Formula, Case, Theory, Remark, Result
Al at the Σ9 (114)[1-10] symmetric tilt grain boundary in fcc Ir, one solute atom per 1.25 nm², r2SCAN, this method missed its lab check, "minimum segregation energy over all sites, relative to a substitutional site in bulk Ir (negative if bound) -0.36 eV"
F at the coincidence interface of Ir(111) with TiN(001), "substituting on the most open Ir site, one solute atom per 1.02 nm², matched at 16:11 surface cells, rotated by 4.3°, TiN strained by 3.6% and 0.3%", r2SCAN, "not checked against measurements; an idealized interface, with no sites tried inside the TiN", "solute binding energy relative to a substitutional site in bulk Ir, negative if bound -0.49 eV"